Simulation summary

- Si2As2O (Cmc21): HSE06 median of the optical transition energies 5.482 eV
- Hf₂TiN (Immm, #71): r2SCAN+D3(BJ)-ATM mean atomic volume 16.1 Å³ per atom
- Zn3S2Te (R3m), neutral O interstitial, 24-atom cell: HSE06 calculated largest energy gap near the Fermi level 1.357 eV, calculated occupied-unoccupied gap 1.357 eV
- (110)-oriented MoRh₃Zn₂ surface (P4/mmm, #123), d_slab = 4.0 Å: PBEsol+DMFT calculated energy gap 0.00 eV
- TiNb₄C₄ (I4/m, #87): HSE06 D(E) averaged from about 0.4 eV below to about 0.4 eV above EF 0.324 states/eV per atom
- Ba₂ZnAl₇ (P4̄m2, #115), point defect Alᵢ⁰, supercell of 40 atoms: r²SCAN largest host-atom relaxation distance 2.570 Å
- TaW₃Se₆Te₂ (P3m1, #156), point defect As(Te) (next to 3 Ta), 1 out of 6: r2SCAN+D3(BJ) ΔE_sub 0.56 eV
- Ti₂Pt₃S₅Se₅ (P3m1, #156), point defect S(Ti)⁰ (next to 6 S), 45-atom cell, chemical potentials of the pure elements: r²SCAN (remark: doubtful: it includes the strain energy of another functional's geometry) energy of formation 5.84 eV
- K2Ag2GeS4 (Fddd), (001) surface, 5.2 Å film: LDA (remark: doubtful: it includes the strain energy of another functional's geometry) surface formation energy 0.32 J/m^2
- CaPb₂SnTeS₃ (Pm, #6): AM05 (remark: doubtful: it includes the strain energy of another functional's geometry) ΔHf -0.78 eV/atom
- (101)-oriented W₄Rh₅Zn surface (P4/mmm, #123), d_slab = 10.9 Å: HSE06 D(E) averaged from about 0.2 eV below to about 0.2 eV above EF 0.536 states/eV per atom
- (100)-oriented Ni₅Al₃ surface (Pbam, #55), d_slab = 9.9 Å: r2SCAN+rVV10 D(E) averaged from about 0.2 eV below to about 0.2 eV above EF 0.536 states/eV per atom
- Rb2PdI6 (I4/m), neutral I vacancy (5-fold site), 36-atom cell: HSE06 (remark: doubtful) calculated largest energy gap near the Fermi level 0.793 eV, calculated occupied-unoccupied gap 0.793 eV
- SrZrAs₂O₈ (C2/m, #12): r²SCAN (remark: doubtful) effective mass of electrons 0.99 m_e
- Y₂ScIrGa₃SnGe (Pm, #6): LDA D(E) averaged from about 0.4 eV below to about 0.4 eV above EF 0.348 states/eV per atom
- (110)-oriented ScPt₂In surface (Fm3̄m, #225), d_slab = 6.9 Å: r²SCAN (remark: doubtful) D(E) averaged from about 0.2 eV below to about 0.2 eV above EF 0.517 states/eV per atom
- SnPtSSe₃ (Cm, #8): TASK calculated Eg^dir 1.544 eV
- (100)-oriented Mn₂AlSi surface (I4/mmm, #139), d_slab = 5.6 Å: r²SCAN total magnetic moment per atom 1.58 Bohr magnetons per atom
- Zr₂TaSe₆ (R3̄, #148), two-dimensional (2D) nanosheet, layer number N = 1: r2SCAN+rVV10+SOC (remark: doubtful: the average over energy may be far from the value at the Fermi level itself, and can even change the other way) D(E) averaged from about 0.2 eV below to about 0.2 eV above EF 0.422 states/eV per atom
- Ni₃Au₂CuSn₆ (P3̄1m, #162), point defect Ni(Au)⁰, supercell of 36 atoms: r²SCAN D(E) averaged from about 0.4 eV below to about 0.4 eV above EF 0.418 states/eV per atom
- (001)-oriented Au₂Ag₈In surface (C2/m, #12), d_slab = 18.7 Å: SOGGA D(E) averaged from about 0.2 eV below to about 0.2 eV above EF 0.281 states/eV per atom
- wurtzite CdTe (P63mc), (10-10) surface, 11.9 Å film: LDA E_vac − E_VBM 5.47 eV [lab value: CdTe (F-43m): ionisation energy 5.78 eV]
- Hf₃GaN (Cmcm, #63): r²SCAN lattice parameter a 3.341 Å, b lattice parameter 11.23 Å, unit-cell parameter c 8.703 Å
- ThCr2Si2-type ErFe₂Ge₂: PBEsol lattice parameter a 3.917 Å, unit-cell parameter c 10.07 Å, calculated density 9.120 g/cm³, average nearest-neighbor distance 2.464 Å, shortest interatomic distance d_min 2.317 Å [lab value: a = 3.941, c = 10.414 Å (ThCr2Si2 type, powder, X-ray diffraction)]
- Ca3Ag2Zn (Cmmm): rev-vdW-DF2 D(E) averaged from about 0.2 eV below to about 0.2 eV above EF 0.784 states/eV per atom
- PdSeS (P3m1, #156): r²SCAN D(E) averaged from about 0.4 eV below to about 0.4 eV above EF 0.334 states/eV per atom
- Ta8Zn, (110) film, about 14 Å thick: HISS work function φ 5.19 eV
- Gd3AlO6 (Cmc21), neutral Gd vacancy (site 2 of 2), 40-atom cell: PBEsol calculated largest energy gap near the Fermi level 2.811 eV, calculated occupied-unoccupied gap 0.000 eV
- LiScPdSn (F4̄3m, #216), point defect Sc(Li)⁰, 32-atom cell, chemical potentials of the pure elements: PBEsol (remark: doubtful) energy of formation 1.46 eV
- In₄GaTe₃Se₂ (Cm, #8), point defect V(Te)⁰ (site 2 of 3), 30-atom cell, chemical potentials of the pure elements: PBEsol energy of formation 1.18 eV
- (101̄0)-oriented NiAs-type nickel polonide surface, d_slab = 14.4 Å: LDA (remark: doubtful: it includes the strain energy of another functional's geometry) surface formation energy 0.81 J/m^2
- Ba₄SrCa₃ (P4/mmm, #123), point defect Zr(Sr), 1 out of 4: optB88-vdW D(E) averaged from about 0.4 eV below to about 0.4 eV above EF 1.487 states/eV per atom